oxygen vacancy in amorphous Ga–Zn–O (Ga:Zn = 1:5), 28 sampled electron trap sites, EF at the CBM / DD-PBE0 (remark: a learned potential made the glass; not checked against measurements) / share of sites whose stable charge is +2: 4 %